First-principles data

Q: What does the study of a defect (r2SCAN+rVV10, against HSE06's band edges) give for a K-site vacancy (V_K) in cubic CsK2P (Fm-3m)?
A: The defect formation enthalpy at mid-gap E_F under the growth conditions most favourable to the defect is -0.51 eV.